First-principles data

SrO (P6₃/mmc, No. 194) was studied in a calculation of effective masses (r²SCAN on HSE06's structure, without spin-orbit coupling), where its energy of the lowest opposite-spin conduction state above the conduction band minimum equals 0.00 eV, its CB to CB+1 separation ΔE at the CBM k-point equals 0.15 eV, its closest approach in energy of the top valence band to the next lower band around the VBM equals 0.00 eV, its hole effective mass in the lightest direction equals 3.63 m0, its mh* along the heaviest direction equals 7.27 m0 and its splitting between the spin-up and spin-down valence band maxima equals 0.00 eV.